Simulation summary

1. CaAl2Ga2 (P-3m1): PBEsol electron-phonon resistivity at 300 K 25.7 micro-ohm cm
2. L1₁-ordered PtCu, at 20 GPa: PBEsol electron-phonon resistivity at 300 K 2.5 micro-ohm cm
3. HfIr3 (Pm-3m): PBEsol electron-phonon resistivity at 300 K 11.0 micro-ohm cm
4. A15 Nb3Os (Pm-3n): r²SCAN electron-phonon resistivity at 300 K 24.7 micro-ohm cm